Simulation summary

P diffusion along the Σ5 (210)[001] symmetric tilt grain boundary in fcc Rh
functional: RPBE
remark: the same calculation in r2SCAN missed its lab check
activation energy for migration of the P–vacancy pair on Rh sites along [001]: 0.94 eV
activation energy for migration of the P–vacancy pair on Rh sites along [12̄0]: 1.35 eV
activation energy for migration of the P interstitial or interstitialcy along [001]: 1.29 eV
activation energy for migration of the P interstitial or interstitialcy along [12̄0]: 1.55 eV